Q: What does transition-state theory on PBEsol with r2SCAN+rVV10's prefactor give for a single adsorbed Cu atom on Cu(111) surface-alloyed with Al to 25% of the top layer (remark: not checked against measurements; the added element's arrangement is assumed)?
A: The k$_{hop}$ per path along the easiest direction (T = 25 °C) is 1.1e+09 s⁻¹, the k$_{hop}$ per path along the easiest direction (T = 100 °C) is 4.8e+09 s⁻¹, the k$_{hop}$ per path along the easiest direction (T = 250 °C) is 2.7e+10 s⁻¹ and the k$_{hop}$ per path along the easiest direction (T = 400 °C) is 7e+10 s⁻¹.

Q: What does transition-state theory on RPBE with r2SCAN+rVV10's prefactor give for a single Cu adatom on a pseudomorphic monolayer Cu film on Mo(110) (remark: not checked against measurements; it's partly embedded in the top layer; the added element's arrangement is assumed)?
A: The k$_{hop}$ per path along the easiest direction (T = 25 °C) is 2.9e+08 s⁻¹, the k$_{hop}$ per path along the easiest direction (T = 100 °C) is 2e+09 s⁻¹, the k$_{hop}$ per path along the easiest direction (T = 250 °C) is 1.9e+10 s⁻¹ and the k$_{hop}$ per path along the easiest direction (T = 400 °C) is 6.3e+10 s⁻¹.

Task: estimate the transition-state theory on r2SCAN+rVV10 with RPBE's prefactor result for an individual Cu adatom on Co(0001) in the presence of 0.25 ML of coadsorbed S (remark: not checked against measurements; the added element's arrangement is assumed).
Answer: k$_{hop}$ per path along the easiest direction (T = 25 °C) 27 s⁻¹, k$_{hop}$ per path along the easiest direction (T = 100 °C) 4300 s⁻¹, k$_{hop}$ per path along the easiest direction (T = 250 °C) 1.4e+06 s⁻¹ and k$_{hop}$ per path along the easiest direction (T = 400 °C) 3.4e+07 s⁻¹

Q: What does transition-state theory on PBEsol with r2SCAN+rVV10's prefactor give for a single Cu adatom on the W(110) surface alloy with 25 at.% Ta in the outermost layer (remark: not checked against measurements; the added element's arrangement is assumed)?
A: The k$_{hop}$ per path along the easiest direction (T = 25 °C) is 7700 s⁻¹, the k$_{hop}$ per path along the easiest direction (T = 100 °C) is 370000 s⁻¹, the k$_{hop}$ per path along the easiest direction (T = 250 °C) is 3.1e+07 s⁻¹ and the k$_{hop}$ per path along the easiest direction (T = 400 °C) is 3.5e+08 s⁻¹.

Q: What does transition-state theory on r2SCAN+rVV10 with PBEsol's prefactor give for a single Cu adatom on the Ru(0001) surface alloy with 25 at.% In in the outermost layer (remark: not checked against measurements; the slab's magnetism may be an artefact; the added element's arrangement is assumed)?
A: The k$_{hop}$ per path along the easiest direction (T = 25 °C) is 140 s⁻¹, the k$_{hop}$ per path along the easiest direction (T = 100 °C) is 16000 s⁻¹, the k$_{hop}$ per path along the easiest direction (T = 250 °C) is 3.4e+06 s⁻¹ and the k$_{hop}$ per path along the easiest direction (T = 400 °C) is 6.8e+07 s⁻¹.

Q: What does transition-state theory on PBEsol give for a single Ir adatom on Ir(111) with Mn in a quarter of its top layer (remark: not checked against measurements; the added element's arrangement is assumed)?
A: The k$_{hop}$ per path along the easiest direction (T = 25 °C) is 12000 s⁻¹, the k$_{hop}$ per path along the easiest direction (T = 100 °C) is 570000 s⁻¹, the k$_{hop}$ per path along the easiest direction (T = 250 °C) is 4.5e+07 s⁻¹ and the k$_{hop}$ per path along the easiest direction (T = 400 °C) is 5e+08 s⁻¹.

Task: estimate the transition-state theory on PBEsol result for a single Ru adatom on the Ta(110) surface alloy with 25 at.% Cr in the outermost layer (remark: not checked against measurements; the added element's arrangement is assumed).
Answer: k$_{hop}$ per path along the easiest direction (T = 25 °C) 1.3e-10 s⁻¹, k$_{hop}$ per path along the easiest direction (T = 100 °C) 3.7e-06 s⁻¹, k$_{hop}$ per path along the easiest direction (T = 250 °C) 0.45 s⁻¹ and k$_{hop}$ per path along the easiest direction (T = 400 °C) 290 s⁻¹